DFT results

| compound | symmetry | system | functional | result |
|---|---|---|---|---|
| Ta2Mg2O7 | C2/m | - | hybrid DFT (HSE06) | calculated density 5.809 g cm⁻³; mean nearest-neighbour distance 1.890 angstrom; a-axis lattice constant 6.522 angstrom; b lattice parameter 8.808 angstrom; c-axis lattice parameter 5.303 angstrom; ∠(a, c) of the conventional cell 101.3 ° |
| TaAlCa2O6 | Fm-3m | - | DFT (r2SCAN) | heat of formation -3.36 eV atom⁻¹ |
| PbGa2Ir4Sr4Ge | I4mm | - | PET-OMAD-S (machine-learned potential) | average volume per atom 23.6 Å3/atom |
| GaBN2 | P3m1 | -2% (0001) biaxial strain | MACE-MPA-0 (machine-learned potential) | total energy per atom referenced to zero strain 9.589 meV atom⁻¹; direction-averaged in-plane stress σ_ip (positive for tension) -9.138 GPa |